First-principles data

a-InGaZnO4 model prepared by cooling at 270 K/ps, O atom (neighbours Ga at 1.82 Å (which has 4 O), Ga at 1.88 Å (4 O), In at 2.28 Å (6 O); 2.59 Å from the defect) at an O vacancy (charge 0; the missing O was bonded to 2 In and 1 Ga; nearest metals In at 1.7 Å, In at 2.1 Å, Ga at 2.4 Å, Ga at 3.1 Å and Ga at 3.4 Å) by LAK on r²SCAN geometries (remark: such values missed their lab check; a learned potential made the glass; the structure isn't a minimum in HSE06) → C_Q (e²qQ/h) of ¹⁷O 5.55 MHz, EFG tensor asymmetry 0.53